{"compound": "free pair of neutral germanium and platinum atoms", "system": "lowest-lying state found, central collision (b = 0), energy in the centre-of-mass frame", "method": "scalar-relativistic LDA", "remark": "not checked against measurements", "distance of closest approach r0 at E = 1000 eV [Å]": 0.673, "distance of closest approach r0 at E = 3000 eV [Å]": 0.4982}
{"compound": "missing O atom near the interface of amorphous ZrO2 with amorphous Al2O3", "system": "0.5 Å from interface 2 in a-Al2O3, coordinated by 2 Al and 1 Zr", "method": "HISS", "remark": "one site in one model; a nearby site is lower; a lower state of another sort isn't counted; a lower structure may be missing; the same calculation in HSE06 missed its lab check", "thermodynamic charge-state transition energy (+2/+1) measured from the valence band top of amorphous ZrO2 [eV]": 3.40}
{"compound": "free pair of neutral zirconium and tantalum atoms", "system": "lowest state found, E(AB) − E(A) − E(B)", "method": "scalar-relativistic Hartree-Fock", "remark": "not checked against measurements", "two-body interaction energy at 0.35 Å separation [eV]": 9832.3, "two-body interaction energy at 0.4 Å separation [eV]": 6748.7, "two-body interaction energy at 0.45 Å separation [eV]": 4744.4, "two-body interaction energy at 0.5 Å separation [eV]": 3353.5, "two-body interaction energy at 0.6 Å separation [eV]": 1754.2, "two-body interaction energy at 0.7 Å separation [eV]": 997.2}
{"compound": "amorphous InGaZnO4 quenched at 3 K/ps", "system": "O atom (bonded to 1 In and 2 Ga; 2.87 Å from the defect) at an O vacancy holding one H (charge +1; as H on metal; the missing O was bonded to 1 In, 1 Ga and 1 Zn; nearest metals In at 1.7 Å, Ga at 2.1 Å, Zn at 2.2 Å, Zn at 2.8 Å and Ga at 3.0 Å)", "method": "HSE06 on r²SCAN geometries", "remark": "such values missed their lab check; a learned potential made the glass", "¹⁷O NMR quadrupolar coupling parameter C_Q [MHz]": 3.83}
{"compound": "MgO", "space_group": "Fm-3m", "system": "Re on Mg's site", "method": "HSE06 hybrid DFT", "lower end of the stable charge-state range [e]": -1}
{"compound": "Si(100)-(2×1), with one H on each dimer atom", "system": "reaction Si-H* + MoO2Cl2 → Si-MoO2Cl* + HCl at a full inhibitor layer of butylphosphonic acid (bound by BuPO3H2 + H* → PC4H10O3* + H2; 5.1 per nm²), less one molecule per cell,, 1.18 nm² cell", "method": "rev-vdW-DF2//r²SCAN+rVV10", "remark": "not checked against measurements; a higher saddle may lie on the way; from a constrained structure, not a true saddle; the true top may be higher", "transition-state energy relative to the separated reactants [eV]": 2.16, "energy barrier with respect to the adsorbed state [eV]": 2.87, "TS energy on the inhibited surface relative to that on the uninhibited surface, each at its best site [eV]": 1.45}
{"compound": "gas-phase ion-pair formation e⁻ + AsH2(OtBu) → AsH(OtBu)⁺ + H⁻ + e⁻", "method": "ωB97M-V//ωB97X-D3(BJ)", "remark": "not checked against measurements", "reaction threshold energy from thermochemistry at 0 K [eV]": 9.62}
{"compound": "a-In-Zn-O (cation ratio In:Zn = 1:5)", "system": "Zn atom (bonded to 4 O; 3.79 Å from the defect) at interstitial H (charge -1; as a hydroxyl; nearest metals Zn at 2.3 Å, Zn at 2.3 Å, In at 2.5 Å, Zn at 2.6 Å and Zn at 2.6 Å)", "method": "LAK on r²SCAN geometries", "remark": "such values missed their lab check; a learned potential made the glass; it may ionize in a larger cell; metals trap two of the electrons, and in HSE06 such forms are almost never as stable as charge +1; includes a lasting rearrangement of the glass", "C_Q(⁶⁷Zn) [MHz]": 14.1}
{"compound": "borosilicate glass with four B to 15 Si (modelled as Si30B8O72)", "system": "reaction B-O + H2O → B-OH + H-O of one molecule with one B-O bond, at one 1.37 Å bond picked as typical, with the attacked B bonded to 3 O, and the leaving O to 1 B and 1 Si at an angle of 130° to the bond", "method": "r²SCAN+rVV10", "remark": "this method missed its lab check on reaction energies; the glass is a bond-switching model", "reaction free energy ΔG (T = 25 °C, p = 1 bar for each gas) [eV]": 0.19, "reaction free energy ΔG (T = 400 °C, p = 1 bar for each gas) [eV]": 0.79, "reaction free energy ΔG (T = 900 °C, p = 1 bar for each gas) [eV]": 1.54}
{"compound": "a-SiO2 with a surface OH coverage of 4.1 per nm²", "system": "reaction O-H* + AlEt3 → O-AlEt2* + C2H6 (AlEt3 = triethylaluminium) at a full inhibitor layer of (dimethylamino)trimethylsilane (bound by SiMe3(NMe2) + H* → SiC3H9* + C2H7N; 2.8 per nm²), less one molecule per cell,, cell footprint 1.45 nm², gas pressure set to 10 Pa", "method": "transition-state theory on optB88-vdW//r²SCAN+rVV10", "remark": "not checked against measurements; one patch of a glass that a learned potential made; the slab has a lower form; with estimated vibrations", "common logarithm of the net per-site reaction rate in s⁻¹ at 150 °C, competition from other reactions ignored": 3.7, "common logarithm of the net per-site reaction rate in s⁻¹ at 250 °C, competition from other reactions ignored": 2.6, "common logarithm of the net per-site reaction rate in s⁻¹ at 350 °C, competition from other reactions ignored": 1.8}
{"compound": "elementary step CH3OH* + * → CH3O* + H* on Mo3Si(110) with Si termination", "method": "harmonic transition-state theory on optB88-vdW//rev-vdW-DF2", "remark": "the same calculation in rev-vdW-DF2 missed its lab check on barriers", "log10 of the forward rate coefficient in s⁻¹ at 200 °C": 6.1, "log10 of the forward rate coefficient in s⁻¹ at 300 °C": 7.3, "log10 of the forward rate coefficient in s⁻¹ at 400 °C": 8.2, "log10 of the reverse rate constant in s⁻¹ at 300 °C, per site at unit coverages": 3.5, "base-10 logarithm of the reactive sticking coefficient at 300 °C": -2.9}
{"compound": "aqueous cleavage of the Si-O bond of Si(OH)3-OCH3 (a cluster model of deposited SiO2) by F⁻", "system": "explicit solvation by 3 further H2O, 1 mol dm⁻³ etchant, by an associative mechanism", "method": "LC-ωPBE-D3(BJ)/SMD//B3LYP-D4", "remark": "this method missed its lab check", "ΔG of the reactant complex vs. separated reactants (25 °C) [kJ mol⁻¹]": 15.2, "Gibbs free energy change at 25 °C from the separated reactants to transition state 1 (Si-F bond-forming step) [kJ mol⁻¹]": 48.1, "Gibbs free energy of the intermediate (adduct) relative to the separated reactants at 25 °C [kJ mol⁻¹]": 35.3, "Gibbs free energy ΔG at 25 °C of the second transition state, involving cleavage of the Si–O bond and 2 hydrogen transfers, referenced to infinitely separated reactants [kJ mol⁻¹]": 78.9, "relative Gibbs energy of the post-reaction complex (25 °C, separated reactants as zero) [kJ mol⁻¹]": 31.7}
{"compound": "fcc Ir", "space_group": "Fm-3m", "system": "Mn migration by the vacancy mechanism, path: the lowest for long-range travel, on Ir's site, paired with a vacancy of Ir", "method": "RPBE", "remark": "a rival form or path lies close; the same calculation in PBEsol missed its lab check", "lowest eigenvalue of the saddle-point elastic dipole tensor relative to the orientation-averaged ground state (positive for lattice expansion) [eV]": -2.2, "intermediate principal value of the saddle-point elastic dipole tensor relative to the orientation-averaged ground state (positive = expansive) [eV]": 3.0, "maximum eigenvalue of the elastic dipole difference P_saddle − ⟨Pgs⟩, with ⟨ ⟩ the average over orientations (positive = expansive) [eV]": 13.9}
{"compound": "Sb-doped polar orthorhombic Hf0.5Zr0.5O2 (Pca2₁) with Sb on 6.25% of cation sites and charge-compensating vacancies on 1.56% of O sites", "system": "fully relaxed at zero stress, one Hf15Zr15Sb2O63 special quasirandom structure, uniform switching path that exchanges the polar and spacer layers", "method": "r2SCAN meta-GGA", "remark": "not checked against measurements; another path to the same state is lower", "polarization reversal barrier [meV per formula unit]": 67.8}
{"compound": "gallium nitride", "system": "Se_{N} defect, charge state +1, free-carrier scattering neglected, defect concentration 1 × 10²⁰ cm⁻³, T = 300 K, RTA", "method": "r²SCAN + T-matrix and Boltzmann transport", "remark": "this method missed its lab check on dopants that give free carriers; the defect's scattering is probably a little low", "phonon frequency at 50% cumulative lattice thermal conductivity [THz]": 2.1, "phonon MFP at 50% thermal conductivity accumulation [nm]": 720}
{"compound": "pseudomorphic Pt on bare WC(0001), ending in W", "method": "DFT (PBEsol)", "remark": "the same calculation in r2SCAN+rVV10 missed its lab check on wetting", "wetting energy per atom for monolayer 1 (relative to unstrained bulk metal, negative if wetting is favorable) [eV]": -1.07, "incremental formation energy per atom of layer 2 vs. unstrained bulk metal [eV]": -0.08, "incremental formation energy per atom of layer 3 vs. unstrained bulk metal [eV]": 0.31, "excess surface energy of the monolayer-covered substrate over the bare substrate, bulk-metal reference [J m-2]": -2.35}